Simulation summary

1. ethylene glycol (C₂H₆O₂): r2SCAN+rVV10 mean atoms-in-molecules (AIM) basin volume for C 7.3 Å³, mean atoms-in-molecules (AIM) basin volume for H 4.8 Å³, mean atoms-in-molecules (AIM) basin volume for O 15.2 Å³